At the r2SCAN+rVV10 level, the reaction Si3H8 → SiH(SiH3)2* + H* (opening one of the surface's Si-O bonds) on dried a-SiO2 substrate with strained Si exposed at the surface and free OH at 1.4 groups/nm² (A = 1.45 nm² per cell) (remark: not checked against measurements; one patch of a glass that a learned potential made; the slab has a lower form) shows a reaction energy (from the separated reactants to the adsorbed products) of -1.72 eV.